Calculated properties

Formula	System	Method	Remark	E_a,app (from the gas-phase reactant) [eV]
Ru(C6H6)(chd)* → Ru(cyclo[CCHCHCHCHCH])(chd)* + H* on Ru(0001), CO precoverage 7.5 nm⁻²	1.59 nm² cell, chd: 1,3-cyclohexadiene	RPBE//rev-vdW-DF2	any barrier to entering the layer is left out	1.97
the reaction Mo(CH2CHCH2)Cp(CO)2* → Mo(CH2CCH2)Cp(CO)2* + H* on Mo(321) precovered with 10.8 NH per nm²	1.67 nm² cell	optB88-vdW//rev-vdW-DF2	the same calculation in rev-vdW-DF2 missed its lab check on clean surfaces' barriers	0.32